First-principles data

formula; case; theory; remark; trap energy above the monoclinic HfO2 valence band, +1/0 transition [eV]; trap energy above the monoclinic HfO2 valence band, 0/-1 transition [eV]
O vacancy with added H near the interface of monoclinic HfO2(001) on amorphous SiO2; 0.2 Å from interface 1, on the monoclinic HfO2 side; DFT-r2SCAN; "one site in one model; a metastable level in HSE06; the defect moves or rebonds away from this site; includes a wider rearrangement of the stack; its depth differs with its charge; the same calculation in HSE06 missed its lab check"; 4.37; 3.18